DFT (r2SCAN) run on tetragonal Al2Ir2CoMnZr2 [P-4m2] (remark: metallic, and in good metals electrons carry most of the heat) finished: bulk modulus divided by modulus of rigidity = 2.37, longitudinal wave velocity = 5.21 km s⁻¹, shear wave velocity = 2.71 km s⁻¹, average sound speed v_avg = 3.03 km s⁻¹, θD = 361 K, amorphous limit of the lattice thermal conductivity = 0.95 W/m-K
DFT (r2SCAN) run on tetragonal intermetallic Ti2FeRh [P4/mmm] (remark: metallic, and in good metals electrons carry most of the heat) finished: bulk modulus divided by modulus of rigidity = 2.25, longitudinal wave velocity = 6.05 km s⁻¹, shear wave velocity = 3.20 km s⁻¹, average sound speed v_avg = 3.57 km s⁻¹, θD = 442 K, amorphous limit of the lattice thermal conductivity = 1.2 W/m-K